We ran HSE on Ta2WMoSe8 (P3m1) and found that its theoretical E_gap is 0.0 eV.
We ran r²SCAN on K5BrI4 (I4/mmm) and found that its theoretical E_gap is 4.5 eV.